DFT results

With DFT-r2SCAN, we obtain for a substitutional carbon defect (C_Si) near the SiO2-on-SiC interface (4H polytype, (11-20) plane) (interface 1, depth 2.3 Å on the 4H-SiC side) (remark: one site in one model; one charge is only metastable; the same calculation in HSE06 missed its lab check) a position of the +1/0 charge transition level relative to the valence-band maximum of 4H-SiC of -0.51 eV.